First-principles data

Compound	System	Theory	Remark	Reaction energy (from the free gas and the empty glass, negative if favourable) [eV]
amorphous ZnSnO3	reaction Zn-O + HF → Zn-F + H-O of one molecule with one Zn-O bond, lowest found in a search over such bonds	r2SCAN+rVV10	this method missed its lab check on reaction energies; a learned potential made the glass; the search is unsure in glasses with a metal; the attacked bond doesn't fully break; includes a lasting rearrangement of the glass	-1.72